Zn2SnO4 (P4122), B on Sn's site / r2SCAN with HSE06 band edges (remark: a further charge may be stable; this method missed its lab check) / q_min (lowest stable charge state): -1 e